IrWO4 (010) [Cmmm], 10.0 Å thick; r²SCAN; computed electronic band gap: 0.00 eV
AuLa2LiO2Te2 [P-4m2], neutral gold-on-tellurium antisite, 32-atom supercell, referenced to the pure elements; GGA-PBEsol; ΔE_f: 2.01 eV
Cd3Zn3S4Se2 [C2], (100) surface, 18.1 Å film; rev-vdW-DF2; conduction band minimum below the vacuum level: 4.59 eV
Co4ZrP2 (001) [P4_2/mnm], 5.2 Å thick; HSE (remark: doubtful); WF: 4.32 eV
CrLiRbO4 [P6_3], oxygen-site sulfur (5-fold site), 1/24 substitution; r²SCAN; substitution energy E_sub: 2.55 eV
PtCo4Fe3 [I4/mmm], neutral cobalt-on-iron antisite (14-fold site), 32-atom supercell, referenced to the pure elements; r²SCAN; ΔE_f: 0.37 eV
MgSiPAs (010) [Cc], 4.1 Å thick; GGA-PBEsol; E_surf: 0.68 J/m^2
WZr3N6 [Cmc2_1]; RS-DDH; computed largest E_g near the Fermi energy: 2.355 eV; computed energy separation between the highest filled and lowest empty states: 2.355 eV
VMgO3 [Cmcm], magnesium-site niobium, 1/6 substitution; HSE (remark: doubtful); computed largest E_g near the Fermi energy: 1.241 eV
PbTe (lead telluride) [P6_3/mmc], (11-20) facet, 11.2 Å thick; r²SCAN; conduction band minimum below the vacuum level: 4.28 eV [measured: PbTe (phase not stated): electron affinity = 4.6 eV (77 K)]
Ga6In2N7Sb [Pm], neutral interstitial lithium atom, 32-atom simulation cell; GGA-PBEsol; max. displacement of host atoms: 0.661 angstrom
Sc2TeSe [R-3m], (10-10) surface, 11.4 Å film; HSE; WF: 3.73 eV
CsO4Br [I41/amd], (001) surface, 14.8 Å film; HSE; computed E_g (direct): 5.899 eV
InZr3N [Cmcm], nitrogen-site phosphorus, 1/6 substitution; r²SCAN; substitution energy E_sub: 1.40 eV
CsO3 (cesium ozonide) [P2_1/c], (001) facet, 7.7 Å thick; SOGGA; conduction band minimum below the vacuum level: 3.19 eV
GaAlGe2O7 [Cc]; TPSS (remark: doubtful: it includes the strain energy of another functional's geometry); E_f: -1.98 eV atom⁻¹
Ir2SrAs2 [I4/mmm]; GGA-PBEsol; bulk modulus: 100 GPa
Ti4HfC2N3 [R3m], carbon-site sulfur (next to 6 Ti), 1/8 substitution; HISS; D(E) averaged from about 0.4 eV below to about 0.4 eV above E_F: 0.244 states/eV per atom
NbAsSe5 [P21/m]; DFT-LDA; D(E) averaged from about 0.4 eV below to about 0.4 eV above E_F: 0.314 states/eV per atom
alpha-calcium fluoride (311), 8.2 Å thick; GGA-PBEsol; E_surf: 1.03 J/m^2 [measured: CaF2 (Fm-3m): surface energy = 0.45 J/m² (experimental)]
ThCs2I6 (111) [Fm-3m], 6.9 Å thick; HSE; conduction band minimum below the vacuum level: 2.35 eV
NiSrTeO6 [P312]; GGA-PBEsol; lowest ω_opt(Γ) (< 0 if imaginary): 122.9 cm^-1
GdAgSi [P-62m], (10-10) surface, 18.1 Å film; GGA-PBEsol; WF: 2.88 eV
CaSr3O4 [Pm-3m]; DFT-LDA; isotropic aggregate V_P: 6.383 km/s; isotropic aggregate V_S: 3.723 km/s; θ_D from the mean sound velocity: 491.8 K; reciprocal of the direction-averaged inverse hole effective mass: 0.820 m_0